First-principles data

With r2SCAN, we obtain for Fe0.59B0.29Sc0.12 glass (remark: a learned potential made the glass) a constant-volume specific heat (harmonic approximation, 500 K) of 0.556 J/(g K) and a constant-volume specific heat (harmonic approximation, 600 K) of 0.569 J/(g K).

Calculations on amorphous Te0.38Sb0.36Se0.26 with r²SCAN+rVV10 (remark: a learned potential made the glass) yield a constant-volume specific heat (harmonic approximation, 100 K) of 0.181 J/(g K), a constant-volume specific heat (harmonic approximation, 150 K) of 0.201 J/(g K), a constant-volume specific heat (harmonic approximation, 200 K) of 0.209 J/(g K), a constant-volume specific heat (harmonic approximation, 250 K) of 0.213 J/(g K), a constant-volume specific heat (harmonic approximation, 300 K) of 0.216 J/(g K) and a constant-volume specific heat (harmonic approximation, 400 K) of 0.218 J/(g K).

With r²SCAN+rVV10, we obtain for amorphous C-Si (33 at.% Si, balance C, 2.208 g/cc) (remark: a learned potential made the glass) a constant-volume specific heat (harmonic approximation, 100 K) of 0.205 J/(g K), a constant-volume specific heat (harmonic approximation, 150 K) of 0.379 J/(g K), a constant-volume specific heat (harmonic approximation, 200 K) of 0.538 J/(g K), a constant-volume specific heat (harmonic approximation, 250 K) of 0.675 J/(g K), a constant-volume specific heat (harmonic approximation, 300 K) of 0.789 J/(g K) and a constant-volume specific heat (harmonic approximation, 400 K) of 0.961 J/(g K).

With r2SCAN, we obtain for amorphous Zr68Nb22B10 (remark: a learned potential made the glass) a constant-volume specific heat (harmonic approximation, 500 K) of 0.291 J/(g K) and a constant-volume specific heat (harmonic approximation, 600 K) of 0.293 J/(g K).

With r2SCAN, we obtain for W0.79Si0.21 glass (remark: a learned potential made the glass; some cells are partly ordered) a constant-volume specific heat (harmonic approximation, 500 K) of 0.160 J/(g K) and a constant-volume specific heat (harmonic approximation, 600 K) of 0.162 J/(g K).

Calculations on amorphous Te0.48Si0.26As0.14Ge0.12 with r²SCAN+rVV10 (remark: a learned potential made the glass) yield a constant-volume specific heat (harmonic approximation, 500 K) of 0.276 J/(g K) and a constant-volume specific heat (harmonic approximation, 600 K) of 0.279 J/(g K).

With r²SCAN+rVV10, we obtain for amorphous Zr67La25Ta8 oxide (remark: a learned potential made the glass) a constant-volume specific heat (harmonic approximation, 100 K) of 0.167 J/(g K), a constant-volume specific heat (harmonic approximation, 150 K) of 0.254 J/(g K), a constant-volume specific heat (harmonic approximation, 200 K) of 0.320 J/(g K), a constant-volume specific heat (harmonic approximation, 250 K) of 0.367 J/(g K), a constant-volume specific heat (harmonic approximation, 300 K) of 0.401 J/(g K) and a constant-volume specific heat (harmonic approximation, 400 K) of 0.443 J/(g K).

Calculations on amorphous Te0.57S0.32Si0.11 with r²SCAN+rVV10 (remark: a learned potential made the glass; the alloy has partly unmixed) yield a constant-volume specific heat (harmonic approximation, 500 K) of 0.280 J/(g K) and a constant-volume specific heat (harmonic approximation, 600 K) of 0.283 J/(g K).

With r²SCAN+rVV10, we obtain for amorphous As5Se95 (remark: a learned potential made the glass) a constant-volume specific heat (harmonic approximation, 500 K) of 0.311 J/(g K) and a constant-volume specific heat (harmonic approximation, 600 K) of 0.313 J/(g K).

Calculations on amorphous silicon aluminum oxynitride (Si0.66Al0.34O1.544N0.191) with r²SCAN+rVV10 (remark: a learned potential made the glass) yield a constant-volume specific heat (harmonic approximation, 100 K) of 0.245 J/(g K), a constant-volume specific heat (harmonic approximation, 150 K) of 0.403 J/(g K), a constant-volume specific heat (harmonic approximation, 200 K) of 0.538 J/(g K), a constant-volume specific heat (harmonic approximation, 250 K) of 0.652 J/(g K), a constant-volume specific heat (harmonic approximation, 300 K) of 0.746 J/(g K) and a constant-volume specific heat (harmonic approximation, 400 K) of 0.888 J/(g K).

Calculations on amorphous Zn0.77W0.14Ga0.09Ox with r²SCAN+rVV10 (remark: a learned potential made the glass) yield a constant-volume specific heat (harmonic approximation, 100 K) of 0.212 J/(g K), a constant-volume specific heat (harmonic approximation, 150 K) of 0.295 J/(g K), a constant-volume specific heat (harmonic approximation, 200 K) of 0.358 J/(g K), a constant-volume specific heat (harmonic approximation, 250 K) of 0.404 J/(g K), a constant-volume specific heat (harmonic approximation, 300 K) of 0.437 J/(g K) and a constant-volume specific heat (harmonic approximation, 400 K) of 0.481 J/(g K).

Calculations on amorphous Hf0.37Al0.33Sc0.3O1.69 with r²SCAN+rVV10 (remark: a learned potential made the glass) yield a constant-volume specific heat (harmonic approximation, 100 K) of 0.152 J/(g K), a constant-volume specific heat (harmonic approximation, 150 K) of 0.243 J/(g K), a constant-volume specific heat (harmonic approximation, 200 K) of 0.318 J/(g K), a constant-volume specific heat (harmonic approximation, 250 K) of 0.376 J/(g K), a constant-volume specific heat (harmonic approximation, 300 K) of 0.419 J/(g K) and a constant-volume specific heat (harmonic approximation, 400 K) of 0.476 J/(g K).